Calculated properties

* Zr at the Σ5 (001) twist GB in bcc Mo, areal solute density 1/0.99 nm⁻²: PBEsol (remark: the same calculation in r2SCAN missed its lab check) segregation energy from a substitutional site in bulk Mo (negative if bound) (most stable site) -0.53 eV
* β-Ga2O3 in C2/m, Li on Ga's site next to S on O's site, in its lowest form at each charge: DD-r2SCAN (remark: not checked against measurements) transition level above valence band (0/-2) 3.21 eV, pressure coefficient of the transition level's height above the valence band (0/-2) 10 meV/GPa, pressure coefficient of the transition level's depth below the conduction band (0/-2) 35 meV/GPa